Computed values

HSE gives O$_8$Pr$_2$SbV (space group I-4m2) (remark: 4f levels left out) a theoretical E$_g$ of 5.07 eV.
r²SCAN predicts that FeIrSc (space group Imma) has a heat of formation of -0.67 eV per atom.
r²SCAN predicts that In$_3$La$_9$O$_2$ (space group P-3m1) has a shear modulus of 27 GPa and an E of 70 GPa.
r²SCAN predicts that the (10-10) face of InSSc$_2$ (space group P6$_3$/mmc) (remark: on (10−10), with the saddle 0.14 eV below the gas) has an E$_a$(NH$_3$(g) dissociative adsorption, r2SCAN) of 0.00 eV.
LDA predicts that AlPdTh (space group P-62m) has a heat of formation of -0.80 eV per atom.
GGA-PBEsol gives Ba$_{16}$O$_{15}$S (space group Im-3m) a net magnetic moment μ of 0.00 μB per atom.
r²SCAN gives the (111) surface of Y4Rh7As6 (space group Im-3m) a surface energy of 1.25 J m-2.
r²SCAN gives Nd5Si3C(0001) surface (space group P6_3/mcm) a work function φ of 2.34 eV.
RPBE predicts that Dy5BS4(0 0 1) surface (space group I4/m) has an adsorption energy of intact N$_2$ (RPBE) of -1.02 eV.
r²SCAN predicts that Ge$_2$Sb$_2$Sc$_5$ (space group Cmce) (remark: the magnetic order is undecided) has a max. atomic moment of 0.09 μB, a net magnetization of 0.04 T, a magnitude of the spin polarisation of the Fermi-level density of states of 27 % and an energy of the lowest non-ferromagnetic order relative to the ferromagnetic state of 0.0 meV per magnetic atom.
r²SCAN gives the (10-13) face of C40 Si$_2$Ta a surface energy of 2.39 J m-2.
r2SCAN+rVV10 gives the (0001) face of As$_2$Se$_6$SnTl$_2$ (space group P-3) an electron affinity χ from a semilocal functional of 4.17 eV and an ionization potential (semilocal DFT) of 4.92 eV.
r²SCAN gives CuGa$_4$Ni (space group I4/mcm) a shear modulus of 30 GPa and an E of 81 GPa.
RPBE gives the (0001) face of AuPt$_2$ (space group P-3m1) a surface energy of 0.93 J m-2.
r²SCAN predicts that a neutral O vacancy in HgCdO2 (space group C2/m) (O-rich) has a formation enthalpy of 1.82 eV.
r2SCAN, from the Fermi surface predicts that Cu$_3$Ni$_4$Si (space group I4/mmm) has a directionally averaged Drude plasma energy of 5.39 eV.